Calculated properties

- gas-phase silylation Pt(CH<sub>3</sub>)<sub>2</sub>(cod) + SiH<sub>2</sub>Cl<sub>2</sub> → Pt(SiHCl<sub>2</sub>)(CH<sub>3</sub>)(cod) + CH<sub>4</sub>, cod: 1,5-cyclooctadiene: transition-state theory with Eckart tunneling on PW6B95-D3(BJ)//ωB97X-D3(BJ) (remark: not checked against measurements) log10 of the high-pressure-limit rate constant (cm³ molecule⁻¹ s⁻¹) at 100 °C -23.0, log10 of the high-pressure-limit rate constant (cm³ molecule⁻¹ s⁻¹) at 200 °C -21.5, log10 of the high-pressure-limit rate constant (cm³ molecule⁻¹ s⁻¹) at 300 °C -20.6, log10 of the high-pressure-limit rate constant (cm³ molecule⁻¹ s⁻¹) at 400 °C -19.9
- hydroxylated (-111) surface of monoclinic HfO<sub>2</sub> with 2.3 terminal OH/nm² and 2.3 bridging OH/nm², band of the O-H stretch of hydrogen-bonded OH bonded to two Hf (the 3rd highest in wavenumber of 3 such; one mode per cell) at the reacting site after the step O-H* + TiCl4 → O-TiCl3* + HCl, 1.3 nm² cell: r2SCAN+rVV10 (remark: not checked against measurements; the product may have lower forms) absolute IR intensity A per cell (E-field perpendicular to the surface) 26 km/mol
- gaseous In(allyl)Me2, name: (allyl)dimethylindium: binary-encounter-Bethe (BEB) theory on Hartree-Fock orbitals with an ωB97M-V threshold (remark: this method missed its lab check) peak electron-impact TICS 17.7 Å²
- ZrO<sub>2</sub>:(Y,H) in the polar Pca2₁ phase, 3.12% cation-site Y and 1.56% anion-site H, stress-free, one quasi-random Zr31YO63H cell, single domain, axis 1 the long one and 3 along the polarization as counted from fluorite: PBEsol (remark: not checked against measurements) piezoelectric modulus e<sub>33</sub> -1.51 C/m², piezoelectric modulus e<sub>31</sub> -1.46 C/m², piezoelectric modulus e<sub>32</sub> -1.74 C/m², piezoelectric modulus e<sub>15</sub> -0.23 C/m², piezoelectric modulus e<sub>24</sub> 0.75 C/m²
- cubic Y<sub>2</sub>O<sub>3</sub>, hafnium–oxygen defect pair (Hf<sub>Y</sub>–O<sub>i</sub>), charge -1, on the Y site with 6 O at 2.25 to 2.33 Å: r2SCAN O Bader charge (one atom, 3.4 Å from the defect center) -1.46 e, ⟨q<sub>Bader</sub>⟩ over 2 O atoms at 3.5 Å from the defect centre -1.44 e, ⟨q<sub>Bader</sub>⟩ over 2 Y atoms at 3.7 Å from the defect centre 2.19 e, O Bader charge (one atom, 5.0 Å from the defect center) -1.47 e, O Bader charge (one atom, 5.3 Å from the defect center) -1.47 e, Y Bader charge (one atom, 5.4 Å from the defect center) 2.20 e
- Si3Ge (P-4m2) with Be on 2.08% of the Si sites (7.5×10²⁰ cm⁻³), ordered alloy, periodic array of neutral dopants, site beside 2 Si and 2 Ge, at the undoped r2SCAN lattice, site symmetry mm2, no spin-orbit coupling: r2SCAN (remark: not checked against measurements; another form is close in energy, and other methods may prefer it) host-core-aligned shift of the valence band maximum (VBM) with doping 0.181 eV, retained spectral weight at the valence band maximum (VBM) 95 %, Be contribution to the valence band maximum 3.1 %, E<sub>C</sub>(doped) − E<sub>C</sub>(undoped) with the host cores aligned 0.098 eV, unfolded spectral weight of the conduction band minimum 98 %, Be contribution to the conduction band minimum 0.8 %
- wurtzite GaN [P6<sub>3</sub>mc], boron–lithium defect pair (B<sub>Ga</sub>–Li<sub>Ga</sub>), charge -1, C1 symmetry, local vibrational mode: the 3rd highest of 9, mostly of atoms other than the defect's B and Li, in a phonon gap: HSE06 at r2SCAN's lattice (remark: its lab check passed, but had no case like this) harmonic wavenumber 500 cm^-1
- rutile TiO<sub>2</sub>, substitutional magnesium impurity at the titanium site (Mg<sub>Ti</sub>), net spin 1 μB at charge -1 and 0 μB at charge -2: HSE06 (remark: one charge is never the lowest (negative U); depends on the cell's size; the host also self-traps holes; such energies were too low in their lab check) vertical optical transition energy for hole ionization at q = -1 1.84 eV